Calculated properties

- Ga3P2As [P3m1]: PET-OMAD-S (machine-learned potential) E_f -0.37 eV/atom
- cubic Cs₂SiF₆ [Fm3̄m]: PBEsol E_f -3.21 eV/atom [measured: formation enthalpy -2801 kJ/mol (298 K)]
- Mn6AuAlC2 [P4/mmm]: r2SCAN (remark: doubtful) E_f -0.23 eV/atom
- orthorhombic TaRuIrCo [Pmmm]: LDA E_f -0.41 eV/atom
- tetragonal Na₃SeS₂ [P4/mmm]: PBE E_f -0.60 eV/atom
- MoSe₂, 2D sheet: PET-MAD-S 1.6 (machine-learned potential) E_f -0.74 eV/atom
- AgCuIn4 [I422]: vdW-DF-C09 E_f 0.02 eV/atom
- tetragonal RuIr [P4/mmm]: SevenNet-0 (machine-learned potential) E_f -0.03 eV/atom